First-principles data

Compound  System  Method  Remark  Result
subsurface H migration toward the (111) surface of Ir  9 H adatoms per cell (15.5 nm⁻²), the most weakly bound one resurfacing from its preferred site at most 2.15 Å deep to its preferred surface site while the rest remain adsorbed  rev-vdW-DF2  not checked against measurements; a lower route may have been missed  overall activation energy (no ZPE) 0.00 eV
fluorinated m-HfO2(-111) with 18.3 F/nm²  ligand transfer F* + Si(CH3)4 → CH3* + SiF(CH3)3, which hands CH3 to a top Hf atom (originally bonded to 5 F and 3 O), surface unit cell of 1.31 nm²  RPBE//r2SCAN+rVV10  r2SCAN+rVV10 missed its lab check on barriers; a higher saddle may lie on the way; other bonds change too; the product has a lower form; the starting site has a lower form; the surface is metastable, as it has a lower form  overall barrier height with desorption, max(Ej − Ei) for state j after state i 2.92 eV